First-principles data

PdNi2Cd (space group P4/mmm) by PET-OMat-S (machine-learned potential) -> shear modulus (Hill average) 46.61 GPa, Young's modulus (Hill average) 126.0 GPa, elastic constant C11 178.4 GPa, elastic constant C12 133.0 GPa, elastic constant C13 124.3 GPa, elastic constant C33 159.8 GPa
TaCr2InB4 (space group Pmmm) by PET-OMat-S (machine-learned potential) -> shear modulus (Hill average) 83.74 GPa, Young's modulus (Hill average) 216.4 GPa, Poisson's ratio (Hill average) 0.292, longitudinal speed of sound in a polycrystal 5.689 km/s, transverse speed of sound in a polycrystal 3.082 km/s, elastic Debye temperature 468.6 K
Ti3Te4 (space group R-3) by PET-OMat-S (machine-learned potential) -> shear modulus (Hill average) 13.13 GPa, Young's modulus (Hill average) 34.21 GPa, elastic constant C11 48.13 GPa, elastic constant C12 17.07 GPa, elastic constant C13 21.84 GPa, elastic constant C33 42.77 GPa
Pd3Pt3Si8 (space group P2/m) by PET-OMat-S (machine-learned potential) -> shear modulus (Hill average) 34.31 GPa, Young's modulus (Hill average) 95.19 GPa, Poisson's ratio (Hill average) 0.387, longitudinal speed of sound in a polycrystal 4.745 km/s, transverse speed of sound in a polycrystal 2.035 km/s, elastic Debye temperature 270.8 K